DFT results

corundum-type In2O3 in R-3c, (0001) surface, 9.8 Å film by GGA-PBE → VBM depth below vacuum 6.38 eV; vs experimental value: In2O3 (Ia-3): ionisation energy = 8.15 eV
SnSi5 in Imm2, (010) surface, 11.9 Å film, hydrogen-capped by PW91 → VBM depth below vacuum 4.36 eV
aluminium nitride, (10-10) face, 10.8 Å thin film by HSE06@PBE → VBM depth below vacuum 6.54 eV; vs experimental value: AlN (P63mc): ionisation energy = 9.5 eV (air-exposed epitaxial film, unchanged after sputter and anneal, synchrotron ARUPS)
In4AlN2Sb3 in R3m, (11-20) surface, 8.3 Å film by GGA-PBEsol → VBM depth below vacuum 4.48 eV
hexagonal CsMgCl3 in P63/mmc, (11-20) surface, 11.2 Å film by GGA-PBE → VBM depth below vacuum 6.77 eV
ordered SnS0.5Se0.5 in Amm2, free-standing 2D crystal, layer count 3 by r2SCAN+rVV10 (remark: doubtful) → VBM depth below vacuum 4.50 eV
hafnium(IV) silicate in I4_1/amd, (110) face, 11.6 Å thin film by GGA-PBEsol → VBM depth below vacuum 7.93 eV
Sn3S2Se4, free-standing 2D crystal by GGA-PBE → VBM depth below vacuum 6.15 eV
Sn2Sb2Se5 in Cm, (010) face, 11.8 Å thin film by HSEsol → VBM depth below vacuum 5.28 eV
Al3As2Sb in Imm2, (100) face, 8.3 Å thin film by HSE06@PBE → VBM depth below vacuum 5.56 eV
MgZn4S5 in R3m, (11-20) surface, 7.8 Å film by r2SCAN+rVV10 → VBM depth below vacuum 6.41 eV
Al5P4As in I-4, (100) surface, 13.2 Å film by HSE → VBM depth below vacuum 5.46 eV